Compound; Space group; Case; Method; Remark; Calculated band gap [eV]
L10 RhV(110) surface; -; 21.0 Å thick film; HISS; -; 0.0
SnPbSSe(11-20) surface; R3m; 10.5 Å thick film; DFT-HSE06; doubtful: the cells may differ in a second way, such as a distortion that only some of them made, so their differences needn't come from the stated change; 1.0
TlLuPo2(11-20) surface; R-3m; 8.8 Å thick film; HSE12s; -; 1.5
Zn3Ni4Ge(100) surface; I4/mmm; 3.8 Å thick film; DFT (LDA); -; 0.0
SnNiTiS3; P21/m; -; LDA+U; -; 0.0
UOS; P4/nmm; -; DFT-HSE06; doubtful; 0.3
Sm2CrMoO8; I-4m2; -; DFT-HSE06; -; 0.0
Bi2GaZr2Hf4; Amm2; -; HSE12s; -; 0.0
TiCuAgF8; P3m1; -; HSE12s; -; 0.0
Ni6CoPt; P-6m2; -; DFT-r2SCAN; -; 0.0
ordered Ge0.5Sn0.25Si0.25O2; Imm2; -; HSE06@PBE; -; 3.6
La2Sr(10-10) surface; P-3m1; 9.8 Å thick film; DFT-HSE06; -; 0.0